r²SCAN predicts that ScPd3Ga [Cmcm] (remark: elastically unstable) has a calculated density of 9.19 g/cm^3.

In experiments on Sn2P2S6 (monoclinic, first modification), the density is 3.54 g/cm³. r2SCAN+rVV10 predicts that Sn2P2S6 (tin hypothiodiphosphate) [R-3] (remark: elastically unstable) has a calculated density of 3.39 g/cm^3.

r²SCAN gives FeGeAsO [Pmc21] (remark: elastically unstable) a calculated density of 5.10 g/cm^3.

r2SCAN+rVV10 predicts that La5AuSe8 [I-4] has a calculated density of 6.88 g/cm^3.

r2SCAN+rVV10 predicts that SrBiSe2F [P4/nmm] has a calculated density of 6.32 g/cm^3.

r²SCAN gives Ba3Zn2In2Sn4 [P-3m1] a calculated density of 5.79 g/cm^3.

r²SCAN predicts that BaAu5Sn2 [Immm] has a calculated density of 12 g/cm^3.

r²SCAN gives TiVC [I-42d] a calculated density of 5.11 g/cm^3.

r²SCAN gives AgAu4Ge [Amm2] a calculated density of 15.2 g/cm^3.

r²SCAN gives Ag2SeF6 [P4_2/mnm] a calculated density of 4.72 g/cm^3.

r²SCAN predicts that Sr2Cu4InGa3 [P-4m2] has a calculated density of 6.39 g/cm^3.

r2SCAN+rVV10 predicts that ZrGeF6 [Cmme] has a calculated density of 4.36 g/cm^3.

r2SCAN+rVV10 predicts that Cs2As3 [Fmmm] has a calculated density of 4.19 g/cm^3.

r2SCAN+rVV10 gives AuSiTe [C2/m] a calculated density of 8.10 g/cm^3.

r²SCAN gives Sn4As3S [Amm2] a calculated density of 6.31 g/cm^3.

r²SCAN gives ScIr2Al2 [P4/mbm] a calculated density of 10.5 g/cm^3.